Computed values

formula & space group & case & functional & remark & result \\
\hline
BSG dielectric containing four boron atoms per 15 silicon atoms (represented by Si₃₀B₈O₇₂) & - & reaction Si-O + HCl → Si-Cl + H-O of one molecule with one Si-O bond, for one representative 1.61 Å Si–O bond, attacked Si coordinated by 4 O, leaving O by 2 Si, Si–O–Si angle 144° & r2SCAN+rVV10 & this method missed its lab check on reaction energies; the glass is a bond-switching model & Δ_rE relative to the infinitely separated molecule and glass, negative if exoergic 0.79 eV \\
NiSi & Pnma & Pt_Ni + H_i defect complex, MnP prototype, 96-site cell, d = 3.73 Å, non-overlapping host neighbour shells, H neighbours: 3 Ni + 2 Si & r2SCAN meta-GGA & - & excess relaxation volume of the pair over the two separated defects combined -0.1 Å^3; maximum host-atom displacement 0.15 Å; q_Bader(Pt) -1.63 e; d_min(Pt-Si) 2.36 Å; displacement of Pt from the ideal lattice site 0.03 Å; q_Bader(H) -0.28 e \\
4H-SiC & P6₃mc & fluorine on the carbon site complexed with vanadium on the silicon site, 4H polytype, charge -1, spin 3/2, on the hexagonal site of Si and the quasi-cubic site of C, about Cs symmetry, nucleus: C with 3 Si at 1.84 Å and 1 V at 2.04 Å, 2.04 Å from the atom with the most spin & HSE06 hybrid DFT & - & isotropic ¹³C hyperfine coupling constant -9.94 MHz; ¹³C anisotropic hyperfine parameter b (A∥ = a + 2b) -0.44 MHz; integrated spin magnetization in the atom's Voronoi volume -0.001 electrons; s-orbital spin population in the atom's PAW sphere -0.005 electrons; spin-up minus spin-down p occupation in the atom's PAW sphere -0.023 electrons \\
gaseous Te(NH2)(NEt2) & - & name: amido(diethylamido)tellurium & ωB97M-V without VV10//ωB97X-D3(BJ) & - & molecular dipole moment 1.89 D \\
hydroxylated α-Al2O3(0001), with 15.3 bridging OH per nm² & - & band of the O-H stretch of hydrogen-bonded OH bonded to two Al (one mode per cell) at the reacting site after the step O-SiMe3* + Al2Me6 → O-Al2Me5* + SiMe4 (earlier: SiMe3(NMe2) binds at O-H and loses NMe2 as HNMe2), 1.4 nm² cell & r2SCAN+rVV10 & such values missed their lab check in r2SCAN+rVV10; the product may have lower forms; rough for a hydrogen-bonded group & Morse-estimated fundamental ν_01 3395 cm-1 \\
a shorted capacitor of polar (Pca21) ZrO2 (001) between Ti-ended TiN(111) electrodes & - & 8 cation planes thick, rock-salt TiN strained to fit the film, abrupt single-domain model, polarization counted from cubic fluorite, with 1 O removed for each outermost cation at its top interface, polarized toward the top interface & RPBE on r2SCAN+rVV10 geometries & the same calculation in HSE06 missed its lab check; a band edge is near the Fermi level in r2SCAN+rVV10, so carriers may spill into the film; electrons in the film probably pin an interface's barrier; the film became distorted at an interface & Schottky barrier for electrons Φ_Bn (P away from the contact) 0.75 eV; electron barrier Φ_e at the interface with positive bound polarization charge 0.12 eV; hole Schottky barrier height with polarization pointing away from the interface 3.21 eV; hole injection barrier at the electrode to which the polarization points 3.84 eV \\
the reaction Pt(CH3C(O)CHC(CH2)O)(acac)* → Pt(acac)* + CH3C(O)CHC(CH2)O* on Pt(111) & - & acac: acetylacetonate & harmonic transition-state theory on rev-vdW-DF2 & this method missed its lab check on barriers; DFT didn't follow the whole path; the saddle is mainly another motion than the bond's breaking & log10 k_fwd (s⁻¹) at 200 °C 4.0; log10 k_fwd (s⁻¹) at 300 °C 6.0; log10 k_fwd (s⁻¹) at 400 °C 7.4; log10 k_b (s⁻¹ per site, unit coverages) at 300 °C 7.7 \\
gaseous P(O)H2 & - & name: dihydridooxophosphorus & G0W0@ωB97X-D3(BJ)//ωB97X-D3(BJ) & not checked against measurements & binding energy of occupied level 7 counted down from the HOMO, degenerate levels counted once 14.9 eV; binding energy of occupied level 8 counted down from the HOMO, degenerate levels counted once 15.7 eV; binding energy of occupied level 9 counted down from the HOMO, degenerate levels counted once 20.2 eV; binding energy of occupied level 10 counted down from the HOMO, degenerate levels counted once 20.9 eV; binding energy of occupied level 11 counted down from the HOMO, degenerate levels counted once 30.3 eV; binding energy of occupied level 12 counted down from the HOMO, degenerate levels counted once 31.0 eV \\
aqueous-phase equilibrium with reactants [Ag(C₂H₃N₃)(H₂O)₂]⁺ + C₂H₃N₃ and products [Ag(C₂H₃N₃)₂]⁺ + 2 H₂O & - & ligand, in any protonation state: 1,2,4-triazole & PBE0-D3(BJ)/SMD//B3LYP-D4 with no outer waters & the same calculation in ωB97M-V/SMD missed its lab check; the method's mean absolute error on like measurements is 10.0 log units & log stability constant (log₁₀ K) at 25 °C 5.0 \\
2H-WSe₂ & P6₃/mmc & niobium–oxygen complex (Nb_W–O_Se), 2H polytype, at the measured lattice, charge -1, Cs symmetry, local vibrational mode: the 5th highest of 5, mostly of atoms other than the defect's O, in a phonon gap & r2SCAN meta-GGA & its lab check passed, but had no case like this & vibrational frequency in the harmonic approximation 170 cm-1 \\
fluorinated m-HfO₂(1̄11) slab with 18.3 F atoms per nm² of surface & - & Si atom (bonded to 4 O) of intact adsorbed Si(OEt)4, adsorption density 0.76 nm⁻² & r2SCAN on r2SCAN+rVV10 geometries & the surface is metastable, as it has a lower form; a bond of the surface opens & Bader charge on Si in the ground state 3.18 e; final-state partial charge on Si from Bader analysis, including the charge of the core hole 3.39 e; number of electrons gained by the adsorbate on core-hole formation from Bader analysis, which overestimates the charge transfer 0.09 \\
bare wurtzite ZnO(101̄0) & - & ordered monolayer of the carboxylic acid C12H24O2 (R-COOH → RCOO* + H*, R = undecyl, H* on a surface anion), coverage 3.98 molecules nm⁻², 2 per surface cell & r2SCAN+rVV10 on rev-vdW-DF2 geometries & this kind of calculation missed its lab check; such changes were mostly too negative & work function change upon coating (vacuum level shift, no band bending) -0.61 eV \\
HCl adsorbed on Si-terminated MnP-type RhSi(011) (axes b < a < c) precovered with 8.8 Cl per nm² & - & 1.58 nm² cell & RPBE//rev-vdW-DF2 & the same calculation in rev-vdW-DF2 missed its lab check on clean surfaces; it binds differently on the clean surface & change in adsorption energy relative to the clean surface (positive = weaker binding) 0.64 eV \\
bare (1̄11)-oriented monoclinic ZrO₂ surface & - & etch step Br2(g) → Br (on 1 O) + Br (on 1 Zr) (Br2 breaking its Br-Br bond), simulation box with 1.33 nm² in-plane area & r2SCAN+rVV10 & charges from the smooth valence density & q_Bader(reacting Zr) at the TS 2.65 e; q_Bader(reacting O) at the TS -1.01 e \\
OH-terminated α-cristobalite SiO₂(101) with 4.9 single Si-OH groups per nm² & - & band of the symmetric C-H stretch of CH3 bonded to C (3 modes per cell) at the reacting site after the step O-H* + Hf(OEt)4 → O-Hf(OEt)3* + EtOH, computational cell 1.6 nm² in area & DFT (PBEsol) & not checked against measurements; the product may have lower forms & out-of-plane IR intensity per cell 5.1 km/mol \\
Ru(0001), with a quarter layer of O in hcp hollows (2×2) & - & etch step *Ru + *OH + HF(g) → *Ru-F + H2O(g) (HF turning OH into H2O; once the site has reacted with 1 HF), periodic surface cell, 1.01 nm² in area & r2SCAN+rVV10 & not checked against measurements; other bonds change too & reaction energy from the separated reactants to the separated products, at the best site found 0.18 eV \\
clean Si₀.₇₅Ge₀.₂₅(001)-(2×1) surface & - & band of the symmetric As-H stretch of AsH2 bonded to Si (one mode per cell) at the reacting site after the step AsH3(g) → AsH2* + H* (at the two atoms of one dimer (bare Si and bare Si)), computational cell 2.4 nm² in area & DFT (PBEsol) & the product may have lower forms & vibrational frequency in the harmonic approximation 2053 cm-1 \\
reaction Al(N(CH₃)₂)2(Cp)* → Al(N(CH₃)₂)2* + (Cp)* on Al-terminated NiAl(100) & - & - & harmonic transition-state theory on rev-vdW-DF2 & this method missed its lab check on barriers & log10 k_b (s⁻¹ per site, unit coverages) at 300 °C 1.7; log10 of the reactive sticking probability at 300 °C 0.0 \\
Si & - & platinum–sulfur complex (Pt_Si–S_Si), charge 0, spin 1, about C3v symmetry, nucleus: Si with 1 Pt at 2.32 Å and 3 Si at 2.34 to 2.36 Å, 2.32 Å from the atom with the most spin, mean of 3 alike & PBEsol on HSE06 geometries & the ground state is unsure; a mean over unlike nuclei or directions; not a gapped ground state in this method; sensitive to the k-mesh & integrated spin magnetization in the atom's Voronoi volume 0.101 electrons \\
initially clean TiN(100) with 22.4 O atoms added per nm² & - & recoil ejection of Ti from the surface, momentum imparted along the outward normal to Ti lying 2.15 Å below the uppermost atom and held to the surface by 5 Ti-O bonds, 0.71 nm² surface cell at 0 K & r2SCAN molecular dynamics & not checked against measurements; the free atom's calculated spin isn't the real one's; from the kinematics of one elastic head-on hit from behind, so not a sputtering threshold & He ion energy required to give the threshold recoil in a head-on elastic collision 50.4 eV; Ne ion energy required to give the threshold recoil in a head-on elastic collision 17.2 eV; Ar ion energy required to give the threshold recoil in a head-on elastic collision 14.5 eV; Kr ion energy required to give the threshold recoil in a head-on elastic collision 15.5 eV; Xe ion energy required to give the threshold recoil in a head-on elastic collision 18.3 eV; threshold electron energy for knock-on ejection 251 keV \\
non-crystalline In-Ga oxide of metal composition In:Ga = 1:5 & - & In atom (bonded to 6 O; 4.00 Å from the defect) at interstitial H (charge +1; as a hydroxyl; nearest metals Ga at 2.3 Å, Ga at 2.5 Å, In at 2.8 Å, Ga at 2.8 Å and In at 3.3 Å) & r2SCAN meta-GGA & such values missed their lab check, which had only other elements; a learned potential made the glass; includes a lasting rearrangement of the glass & C_Q(¹¹⁵In) 212 MHz; η (EFG) 0.82 \\
(314̄0) 180° domain wall in wurtzite CuBr & - & IDB*-type boundary kinked every 3½ cells, advancing by displacement of its kinks & HSE06 on r2SCAN+rVV10 geometries & not checked against measurements; the cell's two walls may interact; the functionals may have ended in unlike forms of the wall & areal energy density of the domain wall 193.4 mJ/m² \\
H–Ge(100)(2×1) with one Ge–H bond per dimer atom & - & N atom (in C6H14N; bonded to 2 C, and to Ge of the surface) of the adsorbed product of the step Ge-H* + SiH3(NiPr2) → Ge-NiPr2* + SiH4, adsorption density 0.78 nm⁻² & r2SCAN+rVV10 & the product may have lower forms & minimum N–C bond length 1.46 Å; maximum N–C bond length 1.47 Å; d(N–Ge_surf) 1.83 Å; height h above the top non-H atom of the adsorbate-free slab 1.8 Å \\
O in-diffusion at Al-terminated RuAl(100) & - & O_ads → O_sub for the weakest-bound of 7 adatoms per cell (9.8 atoms nm⁻²), minimum-energy sites, subsurface site taken within the first 2.15 Å, coadsorbates staying on the surface & r2SCAN+rVV10 on rescaled rev-vdW-DF2 geometries & not checked against measurements; the layer reconstructs the surface, and other reconstructions may be lower; a whole plane shifted sideways, so it may depend on the slab's size; the saddle leads to a state with another adatom moved & overall classical barrier height (ZPE excluded) 1.19 eV \\
non-crystalline InGaZnO₄ formed by cooling at 3 kelvin per picosecond & - & O atom (bonded to 2 In and 1 Zn at 1.96 to 2.16 Å), defect-free, melt-quenched sample 6 & HSE06 on r2SCAN geometries & such values missed their lab check; a learned potential made the glass & ¹⁷O QCC (C_Q) 5.47 MHz \\
the reaction ScCl3* → ScCl2* + Cl* on Al/Sc-terminated Al3Sc(111) precovered with 8.6 CH3 per nm² & - & 1.16 nm² cell & RPBE//rev-vdW-DF2 & any barrier to entering the layer is left out; only an estimate, as no saddle converged & apparent activation energy relative to the gas-phase reactant 1.67 eV \\
IrO2 & P42/mnm & dissolved Mg, rich limits set by the pure elements or spontaneous vacancies, ignoring other compounds & RPBE on r2SCAN geometries & not checked against measurements; this route is in doubt & equilibrium activation energy for diffusion by the interstitial mechanism, relative to its most stable site (Ir-rich limit) 3.90 eV; equilibrium activation energy for diffusion by the interstitial mechanism, relative to its most stable site (O-rich limit) 5.72 eV \\
the aqueous cleavage of the Si-O bond of Si(OSi(OH)3)(OH)2-OSi(OH)3 (a cluster model of SiO2) by water (helped by H3PO4) & - & 3 further explicit waters, etchant at 1 mol/L, associative path & ωB97M-V/C-PCM//B3LYP-D4 & this method missed its lab check; in ωB97M-V/SMD it lies below a neighboring minimum, so is no barrier from that side & activation free energy from the separated reactants to the first transition state (Si–O bond formation) at 25 °C 52.3 kJ mol⁻¹ \\
P-4m2 GaAlAs₂ with 3.4×10²⁰ Be atoms/cm³ occupying 3.12% of the Ga positions & - & ordered alloy, periodic dopants in charge state q = 0, undoped lattice parameters from r2SCAN, w/o SOC & TASK on r2SCAN geometries & the same calculation in HSE06 missed its lab check & hole Drude effective mass 0.470 mₑ; Drude plasma frequency 1.00 eV \\
bare, distorted (100) surface of cubic TaN & - & O atom (bonded to C, and to Ta of the surface; one of 4 alike) of intact adsorbed dicobalt hexacarbonyl tert-butylacetylene, adsorption density 0.65 nm⁻² & PBEsol ΔSCF on r2SCAN+rVV10 geometries & its lab check passed, but had no case like this; the thin slab distorts; the surface is metastable, as it has a lower form; a lower magnetic state wasn't used; partly dissociated, with a bond stretched by over 18%; the slab is probably too thin, so it may be 0.4 eV off & E_B(O 1s) (E_F = 0, calibrated to one experimental line) 532.08 eV \\
cluster of 5 Nb atoms on the bare GaAs(110) surface & - & minimum-energy configuration found, non-reacted with the surface & rev-vdW-DF2 & the same calculation in r2SCAN+rVV10 missed its lab check; an atom lies within the surface; a much lower form counts as reacted only by a slightly stretched bond; a larger cell may hold a lower, longer shape; rests on an intact structure that is metastable against reacting with the surface & detachment energy of one atom to an isolated adatom 2.02 eV \\
Sc-terminated ScSi(010) with one Si atom 5.4 Å below the surface replaced by Zr & - & c < a < b setting & RPBE on rescaled rev-vdW-DF2 geometries & the same calculation in rev-vdW-DF2 missed its lab check on pure metals; run without spin, though it may be magnetic & Zr_Si defect formation energy with chemical potentials from solid Zr and solid Si 3.62 eV \\